r2SCAN gives Re6TlSe8Cl3 (space group P-1, triclinic) a nearest-neighbour Re–Cl distance of 2.40 Å, a nearest-neighbour Re–Se distance of 2.51 Å and a nearest-neighbour Tl–Cl distance of 3.08 Å. r2SCAN+rVV10 gives PaHgBaCl6 (space group P-31c, trigonal) a formation energy relative to the convex hull of 146 meV per atom, a crystal binding energy relative to isolated atoms of 4.11 eV/atom, a crystal density of 3.87 g/cm3 and a heat of formation with spin-orbit effects included of -2.127 eV/atom. HSE06 gives Ca2FeO4 (space group I41/acd) a computed band-gap energy of 0.00 eV. r2SCAN+rVV10 gives Sn6SbAs2Te3 (space group C2/m) a bulk resistivity times mean free path along the axis where the product is largest of 16.5 ×10⁻¹⁶ Ω m². HSE06 predicts that YCl3·6H2O (space group P2/c, monoclinic) has a computed minimum direct energy gap of 7.05 eV and a computed E_g (with SOC) of 7.05 eV. r2SCAN shifted to the HSE06 gap gives NbLi3O4 (space group C2/m, monoclinic) a n(0) of 2.02, an optical dielectric constant of 4.09, a refractive index at 589 nm of 2.08, a long-wavelength refractive-index anisotropy of 0.260, a refractive-index anisotropy at 589 nm of 0.289 and a ν_d of 27. r2SCAN+rVV10 predicts that Gd2BaTe4 (space group Pnma, orthorhombic) has a formation energy relative to the convex hull of 0.0 meV per atom, a crystal binding energy relative to isolated atoms of 4.79 eV/atom, a crystal density of 6.35 g/cm3 and a heat of formation with spin-orbit effects included of -1.810 eV/atom. r2SCAN gives Co3La2Ge (space group R-3m, rhombohedral) an average volume per atom of 18.5 Å³/atom. r2SCAN+rVV10 predicts that TaRbSBr4 (space group C2, monoclinic) has a nearest-neighbour Ta–S distance of 2.16 Å, a nearest-neighbour Ta–Br distance of 2.52 Å and a nearest-neighbour Rb–Br distance of 3.56 Å. r2SCAN gives NiFeY (space group Imma, orthorhombic) a Drude plasma frequency of 3.60 eV, a square root of the mean-square Fermi velocity of 3.33 ×10⁵ m/s, a product of electrical resistivity ρ and carrier mean free path λ of 13.7 ×10⁻¹⁶ Ω m², a lowest plasma frequency ω_p of 3.47 eV, a maximum plasma energy ħω_p of 3.68 eV and a best-axis ρλ of 12.6 ×10⁻¹⁶ Ω m². r2SCAN predicts that PtCd4 (space group Im-3m) has a density of states at the Fermi level with spin-orbit coupling of 0.21 per eV per atom. r2SCAN predicts that Ni4Zr3Ge2 (space group P-62m, hexagonal) has a Bader partial charge averaged over Zr sites of 1.57 e, a Bader partial charge averaged over Ni sites of -0.55 e and a Bader partial charge averaged over Ge sites of -1.26 e.